Computed values

Compound & Symmetry & System & Functional & Remark & Result \\
\hline
Sc2ZnSiO6 & P21/c, No. 14 & strained +1.5% in shear between [100] and [010] & LDA & doubtful & hole mass (harmonic mean over directions) 2.314 m_e \\
PbSi5C4Ge2 & R3 & - & r²SCAN & - & hole mass (harmonic mean over directions) 0.391 m_e \\
ordered Hf0.5Ti0.5O2 & C2/m, No. 12 & biaxial ε_∥ = +1.6%, (001) plane & PBEsol & doubtful & hole mass (harmonic mean over directions) 1.944 m_e; energy relative to the unstrained cell 5.541 meV/atom \\
ScCu2GaO4 & P-3m1 & +3% biaxial strain in the (0001) plane & r²SCAN & - & hole mass (harmonic mean over directions) 2.919 m_e; energy relative to the unstrained cell 16.18 meV/atom; mean in-plane stress, positive in tension 6.970 GPa \\